Al2HfS5 in P-3m1 | r2SCAN+rVV10 | enthalpy of formation: -1.43 eV/atom
La2WO7 in C2/c, monoclinic | r2SCAN+rVV10 | enthalpy of formation: -2.93 eV/atom
Ag2HgGeTe4 in I-42m, (103) surface | r2SCAN+D4 | γ_surf: 0.38 J m-2
CoTa2B2(031) surface in Immm, orthorhombic | r²SCAN | E_vac − EF: 4.60 eV
CoMo6Ti in R-3m, rhombohedral | r²SCAN | ρ: 9.38 g/cc | E_compound − E_competing phases: 72 meV per atom | cohesive energy Ec: 5.43 eV/atom | electronic DOS g(EF): 0.46 per eV per atom
HfYGe2N5 in Pnma, orthorhombic | r²SCAN | calculated energy gap: 1.72 eV
Cs4SiTe4 in P-43n, cubic | diffusion Monte Carlo on cohesion (with LDA's fixed nodes, against r2SCAN) | DMC correction to E_coh: 0.11 eV/atom
AuMnSi2 in Pmmn, orthorhombic | r²SCAN | maximum atomic magnetic moment μ_max: 1.84 Bohr magnetons | spontaneous magnetization: 0.00 T | unsigned degree of spin polarisation at EF: 0.00 % | magnetic energy difference ΔE = E_other − EFM (lowest-energy other order): -16 meV per magnetic atom